ScRu2As2 (Fmmm); HSE06 hybrid DFT; density of states within about 0.4 eV of the Fermi level 0.281 states/eV per atom
VSnO2 (R-3m); CHGNet 0.3.0 (machine-learned potential); volume 14.3 Å³/atom
ZrFeGa5 (P4/mmm, No. 123), neutral vacancy on the Ga sublattice (12-fold site), 28 atoms/cell; r2SCAN meta-GGA; mean outward shift of the defect site's first shell of neighbours -0.030 Å; largest shift of a host atom 0.081 Å
NiZnGeO4 (Cmcm), F substituting for O (2-fold site), 1 in 16; TM (remark: not the ground state; doubtful: the moment doesn't fit the electron count, so bands are partly filled on this k-mesh); net spin moment of the cell 7.291 μB; largest spin moment on one atom 1.610 μB
TiMnFe4 (F-43m, No. 216), neutral vacancy on the Ti sublattice, 24-site supercell, all Δμ = 0 relative to the elemental phases; DFT (PBEsol) (remark: doubtful); defect formation energy 5.25 eV
Ta2Ir2AlSb (I-42d, No. 122); DFT (PBEsol); lowest optical phonon at the zone centre (negative if imaginary) 107.9 cm⁻¹
ordered Hg0.25Zn0.75O (Pmn21, No. 31); r²SCAN+D3(BJ); calculated widest gap near the Fermi level 0.869 eV; calculated gap between filled and empty levels 0.103 eV
α-copper(II) orthovanadate (P-1, No. 2); r²SCAN+D3(BJ); largest spin moment on one atom 0.687 μB
WIr3Co2 (C2/m, No. 12); DFT (PBEsol) (remark: without LO-TO splitting); top optical phonon 236 cm-1
ordered AlAs0.6Sb0.4 (010) surface (Imm2, No. 44), film thickness 10.4 Å; optPBE-vdW; ionization energy 5.25 eV
α-niobium dioxide; HSE06 hybrid DFT; calculated widest gap near the Fermi level 1.510 eV; calculated gap between filled and empty levels 1.510 eV; vs measured: band gap 0.88 eV
MoAl4 (100) surface (I4/m, No. 87), film thickness 16.4 Å; HSE06 hybrid DFT (remark: doubtful: it includes the strain energy of another functional's geometry); surface energy 1.91 J/m2
Ti2FeAl3 (10-10) surface (P63/mmc, No. 194), film thickness 13.1 Å; DFT-LDA; density of states within about 0.2 eV of the Fermi level 1.175 states/eV per atom; spin polarisation near the Fermi level 0.81 %; largest spin moment on one atom 0.054 μB
ZnAl (P4/nmm, No. 129), neutral vacancy on the Al sublattice, 32-atom cell, Zn-rich growth conditions; r²SCAN+rVV10; defect formation energy 0.69 eV
Mg4ZnSe5 (I-4m2); DFT (PBEsol); lowest optical phonon at the zone centre (negative if imaginary) 47.52 cm⁻¹; mean electronic relative permittivity 5.179; long-wavelength refractive index (mean over directions) 2.276; birefringence (extraordinary less ordinary index) -0.030
In3BAs2Sb2 (010) surface (Cm, No. 8), film thickness 6.3 Å; HSE06 hybrid DFT; calculated smallest direct gap 0.789 eV
Zr2Co12Si7 (P-6, No. 174); r2SCAN meta-GGA (remark: doubtful: the cells may be in different spin or electronic states, so their differences needn't come from the stated change); lattice constant a 8.968 Å; lattice constant c 3.556 Å
Au2Ag6Sb (010) surface (Immm, No. 71), film thickness 13.0 Å; HSE06 hybrid DFT; work function 4.05 eV
manganese pyroarsenate (Mn2As2O7) (C2/m, No. 12), (110) surface plane, film thickness 10.4 Å; HSE12 (remark: not the ground state); electron affinity 3.55 eV
BaZrPd2Sb2 (P-3m1), (10-10) surface, 11.8 Å film; DFT (PBEsol); surface energy 1.13 J/m2
Mg5ZnIn2 (C2/m), neutral Zn vacancy, 32-atom cell, from the pure elements; DFT (PBEsol); defect formation energy 0.91 eV
Ag12AlGa5 (P-62m, No. 189); PET-OMat-S (machine-learned potential); elastic constant C44 23.84 GPa; highest zone-centre vibration of the computed cell 230.6 cm⁻¹; energy of mixing from Ag2Al and Ag2Ga in the P-62m structure -1.246 meV/atom; Poisson's ratio (Hill average) 0.344; longitudinal speed of sound in a polycrystal 3.688 km/s; transverse speed of sound in a polycrystal 1.797 km/s
Ga3Al4BN8 (Cm, No. 8), neutral B self-interstitial, 48-site supercell, all Δμ = 0 relative to the elemental phases; r²SCAN+D4 (remark: doubtful: it includes the strain energy of another functional's geometry); defect formation energy 3.66 eV
Hf4MoPd (110) surface (P4/mmm, No. 123), film thickness 4.7 Å; optB88-vdW; work function 4.31 eV
Sr4Ag (001) surface (I4/m, No. 87), film thickness 8.1 Å; r2SCAN meta-GGA; mean distance to the nearest neighbour 3.340 Å; distance between the film's outermost nuclei 6.194 Å; shortest distance between two atoms 3.242 Å
CsKPdH6 (F-43m, No. 216); DFT (PBEsol); bulk modulus 15 GPa
Mg2Ga (0001) surface (P63/mmc, No. 194), film thickness 7.2 Å; optB86b-vdW; calculated band gap 0.00 eV
MgScZnIn (F-43m, No. 216); HSE06 hybrid DFT; calculated band gap 0.00 eV
Ba2WO3F4 (Cc, No. 9), substitutional As on the O site (site 3 of 3), 1 of 12 replaced; RS-DDH; calculated widest gap near the Fermi level 3.549 eV; calculated gap between filled and empty levels 3.549 eV; net spin moment of the cell 1 μB; largest spin moment on one atom 0.399 μB
MnPdCo3Ni3 (Pm, No. 6); r2SCAN meta-GGA; mean distance from Ni to its 12 nearest neighbours 2.559 Å; mean distance from Co to its 12 nearest neighbours 2.561 Å
In2GaP2Sb (Imm2, No. 44); DFT (PBEsol); longitudinal speed of sound in a polycrystal 4.534 km/s; transverse speed of sound in a polycrystal 2.518 km/s; elastic Debye temperature 281.0 K
wurtzite AlN (P63mc), Ag substituting for Al, 1 in 36; SevenNet-0 (machine-learned potential); substitution energy 6.80 eV